Calculated properties

crystal, symmetry, functional, ħω_p [eV], Fermi-surface rms average of v_F [×10⁵ m/s], resistivity–mean free path product (ρλ) [×10⁻¹⁶ Ω m²], "ħω_p,min [eV]", maximum plasma frequency [eV], resistivity–mean free path product along the best axis [×10⁻¹⁶ Ω m²]
orthorhombic La-Y-Au compound LaY2Au6, Immm, r2SCAN meta-GGA, 3.84, 5.18, 18.7, 3.19, 4.46, 14.5
Dy2Co2Al, Immm, r2SCAN meta-GGA, 2.38, 2.41, 22.7, 2.24, 2.55, 20.8
monoclinic Sc3MgN (scandium magnesium nitride), Cm, r2SCAN meta-GGA, 1.85, 1.99, 31.2, 0.83, 2.55, 17.4
hexagonal PaSiB, P-6m2, r2SCAN meta-GGA, 4.23, 4.93, 13.8, 3.65, 4.50, 13.0
orthorhombic Sc5AuSb2 (scandium gold antimonide), Pbam, r2SCAN meta-GGA, 1.86, 2.06, 32.4, 1.62, 2.21, 24.9
monoclinic Ag-Au-In compound Ag3Au2In, C2/c, r2SCAN meta-GGA, 6.52, 10.1, 12.3, 6.29, 6.72, 11.4
tetragonal Ca-Ag-Al compound Ca2AgAl, P4/mmm, r2SCAN meta-GGA, 5.23, 6.65, 13.0, 4.72, 5.47, 12.1
monoclinic Ba5AlI5 (barium aluminum iodide), C2/m, r2SCAN+rVV10, 0.77, 2.06, 185, 0.71, 0.81, 166
orthorhombic Sr-Ni-Ga compound Sr3NiGa2, Pnma, r2SCAN meta-GGA, 1.99, 2.23, 31.2, 1.18, 2.87, 16.6
rhombohedral Ti-Ni-Ga compound Ti4Ni3Ga, R-3m, r2SCAN meta-GGA, 2.30, 1.62, 17.1, 1.58, 2.59, 13.6
orthorhombic Y-Cu-Sn compound Y3Cu6Sn5, Immm, r2SCAN meta-GGA, 3.30, 5.57, 26.7, 2.57, 3.81, 19.8
tetragonal Cu-Ag-Ga compound CuAgGa4, P4/mmm, r2SCAN meta-GGA, 7.21, 11.3, 11.1, 6.26, 7.65, 9.96
tetragonal GdTcRhSi2 (gadolinium technetium rhodium silicide), I-4m2, r2SCAN meta-GGA, 4.00, 4.45, 15.1, 3.72, 4.50, 12.5
tetragonal ZrPd7Sb2 (zirconium palladium antimonide), I4/mmm, r2SCAN meta-GGA, 2.93, 4.24, 29.7, 2.51, 3.12, 26.2
tetragonal Sc-Mg-Zn compound Sc2MgZn3, P4/mmm, r2SCAN meta-GGA, 4.36, 5.06, 14.6, 4.33, 4.40, 14.3
monoclinic Zr-Zn-Al compound Zr3Zn4Al2, C2/m, r2SCAN meta-GGA, 3.55, 4.43, 18.4, 2.78, 4.62, 12.3